Compound & Space group & Case & Method & Remark & Result \\
\hline
full-Heusler MnRh$_{2}$Sn & - & (100)-oriented surface, top layer a half-occupied layer of MnSn, then 2 Rh & r2SCAN & - & magnetization integrated within the sphere around each topmost Mn atom 4.21 μ_B; magnetization integrated within the sphere around each topmost Rh atom 0.29 μ_B \\
BCsFeO$_{11}$P$_{3}$ & Pnma, #62 & (001)-oriented surface, top layer 2 O, then O & r2SCAN+U & - & magnetization integrated within the sphere around each topmost Fe atom 3.96 μ_B \\
TiVN2 & P4/mmm & (100) surface, ending in half a plane of VN over TiN & r2SCAN & - & magnetization integrated within the sphere around each topmost V atom 0.67 μ_B \\
α-CoV2O6 & C2/m & (001) surface, ending in O over V & r2SCAN+U & - & magnetization integrated within the sphere around each topmost Co atom 2.57 μ_B \\
CuEuP & P6$_{3}$/mmc, #194 & (0001)-oriented surface, top layer a half-occupied layer of Eu, then CuP & r2SCAN & - & magnetization integrated within the sphere around each topmost Eu atom 6.88 μ_B \\
K2Cu3(SeO3)4 & P-1 & (01-1) surface, ending in O over Se & r2SCAN & - & magnetization integrated within the sphere around each topmost Cu atom 0.63 μ_B \\
KSe$_{8}$Ti$_{5}$ & C2/m, #12 & (20$\bar{1}$)-oriented surface, top layer a half-occupied layer of K, then Se & r2SCAN & - & magnetization integrated within the sphere around each topmost Ti atom 0.32 μ_B \\
YFe2O4 & R-3m & (10-110) surface, ending in O over Fe (out of FeO), O, O (out of FeO), Y, FeO and O & r2SCAN & - & magnetization integrated within the sphere around each topmost Fe atom 3.66 μ_B \\
BaCuO$_{3}$Sr & C2/m, #12 & (001)-oriented surface, top layer Ba, then O & r2SCAN & The ionisation energy lies outside the usual range, so it may be wrong & magnetization integrated within the sphere around each topmost Cu atom 0.49 μ_B \\
FeSiTi & Amm2, #38 & (011)-oriented surface, top layer Ti, then Si & r2SCAN & - & magnetization integrated within the sphere around each topmost Fe atom 2.51 μ_B \\
Co$_{4}$Fe$_{3}$Ga & P4/mmm, #123 & (101)-oriented surface, top layer a half-occupied layer of Fe, then 2 Co & r2SCAN & - & magnetization integrated within the sphere around each topmost Fe atom 3.09 μ_B; magnetization integrated within the sphere around each topmost Co atom 1.82 μ_B \\
FeMnSi & P$\bar{6}$2m, #189 & (10$\bar{1}$0)-oriented surface, top layer Mn, then Si & r2SCAN & - & magnetization integrated within the sphere around each topmost Mn atom 3.58 μ_B; magnetization integrated within the sphere around each topmost Fe atom 2.45 μ_B \\
B$_{2}$MnO$_{6}$Zr & R$\bar{3}$, #148 & (0001)-oriented surface, top layer a half-occupied layer of Mn, then BO$_{3}$ & r2SCAN+U & - & magnetization integrated within the sphere around each topmost Mn atom 3.95 μ_B \\
MnP-type AsFe & Pnma, #62 & (001)-oriented surface, top layer As, then Fe & r2SCAN & - & magnetization integrated within the sphere around each topmost Fe atom 2.79 μ_B \\
Fe$_{2}$O$_{7}$Sr$_{3}$ & I4/mmm, #139 & (001)-oriented surface, top layer O, then Sr & r2SCAN & - & magnetization integrated within the sphere around each topmost Fe atom 3.12 μ_B \\
CrFeP & Pnma & (001) surface, ending in Cr over P & r2SCAN & - & magnetization integrated within the sphere around each topmost Cr atom 3.29 μ_B; magnetization integrated within the sphere around each topmost Fe atom 2.32 μ_B \\